First-principles data

Fm-3m Co2MnSi(110) on Fm-3m KH(110), fit 4
functional: r2SCAN+rVV10
remark: this method failed a lab check: work of separation
interfacial work of separation: 1.05 J m-2